Within DFT-r2SCAN, monoclinic CdBeSSe (Cm) (remark: without LO-TO splitting) is found to have a highest Γ-point phonon frequency of 519 cm⁻¹.
Within DFT-PBEsol, rhombohedral BaIrNiCu (R3m) is found to have an elastic stiffness coefficient c13 of 23.91 GPa, an elastic stiffness coefficient c33 of 129.7 GPa, an elastic stiffness coefficient c44 of 10.19 GPa and a Voigt-Reuss-Hill Poisson ratio ν_VRH of 0.336.
Within PET-OMAD-S+D3(BJ) (machine-learned potential), monoclinic In₆TeS₅ (Cm) is found to have a ΔHf of -0.5 eV per atom.
Within PET-OMat-S (machine-learned potential), tetragonal MgAs₂ (I4₁22) is found to have a ΔHf of -0.3 eV per atom.
Within SCAN+rVV10, triclinic Si₂MoWO₁₀ (P1̄) (remark: doubtful: the cell and its end members may not have kept one structure) is found to have an enthalpy of mixing ΔH_mix from the C2/c end members SiWO₅ and SiMoO₅ of 0.377 meV atom⁻¹.
Within WC, cubic ordered Ba₀.₇₅Ca₀.₂₅ (Fm3̄m) is found to have a V/N of 49 Å³/atom.
Within DFT-r2SCAN, rhombohedral LaTlSe₂ (R3̄m) is found to have a direction-averaged optical dielectric constant of 6.904, an orientationally averaged refractive index in the long-wavelength limit of 2.627 and a birefringence (ne − no) of 0.022.
Within SCAN, tetragonal Cs₂GeClBr₅ (I4mm) is found to have a calculated band gap Eg of 1.4 eV.
Within SCAN+rVV10, orthorhombic Al₃GaC₂O₂ (Fmm2) (+1.6% uniaxial deformation along [010], cell otherwise fixed) is found to have a strain energy of 2.573 meV atom⁻¹ and an applied uniaxial stress (σ > 0 for tension) of 4.626 GPa.
MgScCu4 (F-43m) was studied in DFT-PBEsol, where its lowest zone-centre optic mode frequency (negative when imaginary) equals 117.1 cm⁻¹, its total EPC strength λ equals 0.262 and its mean free path of electrons at 300 K equals 9.512 nm.
Within DFT-r2SCAN, cubic Ti₃As₄ (I4̄3d) is found to have a lowest zone-centre optic mode frequency (negative when imaginary) of 59.62 cm⁻¹.
laitakarite (Bi₄Se₃) was studied in SevenNet-0+D3(BJ) (machine-learned potential), where its lowest zone-centre optic mode frequency (negative when imaginary) equals 30.18 cm⁻¹.
hexagonal TiMoAlN (P6̄m2) was studied in DFT (LDA), where its ΔHf equals -1.0 eV per atom.
monoclinic Ca₄Si₂Se₇S (Pm) ((100) biaxial strain, ε = +0.8%) was studied in r2SCAN+D4, where its calculated band gap Eg equals 2.9 eV.
CdAlSbSe (R3m) was studied in DFT-r2SCAN, where its ΔHf equals -0.5 eV per atom.
trigonal TaNbSi₃C₅ (P3m1) (at 4.5 GPa) was studied in DFT-r2SCAN, where its cell length a equals 3.164 Å, its lattice parameter c equals 13.47 Å, its volumetric mass density equals 5.946 g/cm³, its average nearest-neighbor distance equals 1.927 Å, its d_min(Ta–first shell) equals 2.015 Å and its maximum distance from Ta to its first-shell neighbors equals 2.135 Å.
rhombohedral AgAlF₆ (R3̄) was studied in DFT-PBEsol, where its ΔHf equals -2.2 eV per atom.
tetragonal LaB₂C₂ (I4/mcm) was studied in LAK, where its D(E) averaged from about 0.2 eV below to about 0.2 eV above EF equals 0.156 states/eV per atom.
cubic Rb₂LiYI₆ (Fm3̄m) was studied in WC, where its calculated Eg (direct) equals 2.829 eV.
Within PET-OMat-S (machine-learned potential), orthorhombic Ga₃BNAs₃ (Pmm2) is found to have a V/N of 18 Å³/atom.
Within SevenNet-l3i5 (machine-learned potential), hexagonal Ti₄InC₂S (P6̄m2) is found to have a V/N of 14 Å³/atom.
Si4GeSn3 (P2) (-1.2% uniaxial strain along [001]) was studied in DFT-r2SCAN, where its maximum distance from Sn to its first-shell neighbors equals 2.725 Å and its mean lateral strain ε_lat equals 0.350 %.
Within DFT-HSE06, tetragonal Mg₂CdZnTe₄ (P4̄2m) is found to have a calculated band gap Eg of 2.4 eV.
Within DFT-HSE06, trigonal BaZrSb₂O₈ (P3̄m1) is found to have a calculated Eg (direct) of 4.460 eV.